Calculated properties

formula & space group & theory & direct absorption edge (α = 1 μm⁻¹) [eV] & calculated blueshift of the absorption onset from the bandgap [eV] & direct absorption edge (α = 10 μm⁻¹) [eV] & α$_{dir}$(589 nm) [per μm] & theoretical maximum power conversion efficiency of a 0.5 μm thick solar cell from direct absorption [%] \\
\hline
RbRh(SO$_{4}$)$_{2}$ & C2/m & r2SCAN shifted to the HSE06 gap & 3.89 & 0.45 & 5.14 & 0.00 & 0.1 \\